{"compound": "Zr2Hf(11-20) surface", "space_group": "P-6m2, #187", "method": "DFT-r2SCAN", "surface energy [J/m2]": 1.88}
{"compound": "Pt2IrBa2(010) surface", "space_group": "Cmce, #64", "method": "DFT-r2SCAN", "surface energy [J/m2]": 0.56}